compound  symmetry  functional  result
HfNb3Mn8  Cm  DFT (r2SCAN)  avg. Bader charge (Hf) 1.27 e; avg. Bader charge (Nb) 0.56 e; avg. Bader charge (Mn) -0.37 e
Sc2Ni3P4  P-4m2  DFT (r2SCAN)  elastic modulus c11 258 GPa; elastic modulus c12 81.5 GPa; elastic modulus c13 109 GPa; elastic modulus c33 266 GPa; elastic modulus c44 101 GPa; elastic modulus c66 64.9 GPa
La4AgAl  P4/mmm, no. 123  DFT (r2SCAN)  volume dependence of the magnetic moment, ∂ln m/∂ln V 0.95; inverse volume compressibility 35.3 GPa
MgZnCo4S8  F-43m, no. 216  DFT (r2SCAN)  CBM effective mass 0.84 m0
Ti3WC4  R-3m, no. 166  DFT (r2SCAN)  interband part of Im ε(ω) at a photon energy of 3 eV 19; interband part of Im ε(ω) at a photon energy of 5 eV 11
Li2AlVO4  P-1, no. 2  r2SCAN+U  net spin moment 0.00 μB/atom
Mn4Co5Zn  P4/mmm, no. 123  DFT (r2SCAN)  Mn 3d PDOS at E_F (states/eV/Mn atom) 0.69; Co 3d PDOS at E_F (states/eV/Co atom) 0.76; Zn 3d PDOS at E_F (states/eV/Zn atom) 0.033
La4Co2Ni5  P2/m, no. 10  DFT (r2SCAN)  V_zz at the Co nucleus 4.18 ×10²¹ V/m²; Co-site field-gradient asymmetry parameter 0.89; magnitude of e²qQ/h at the Co site 42.5 MHz; highest ν_NQR(Co) 8.33 MHz
CaZrGe2O7  C2  DFT (r2SCAN)  number of electrons in occupied 2p states per O atom 5.1; occupied O 2p band centre relative to the VBM -1.91 eV
TiAuSn  P6_3mc, no. 186  DFT (r2SCAN)  number of electrons in occupied 5p states per Sn atom 3.2; centroid of the occupied Sn 5p PDOS (E_F = 0) -3.87 eV
CrRh5Zn2  I4/mmm, no. 139  DFT (r2SCAN)  μ_Cr 2.57 μB
RaCoF4  P2_1, no. 4  r2SCAN+U  antiferromagnetic transition temperature 35 K; T_MF 85 K; Weiss temperature θ_W -88 K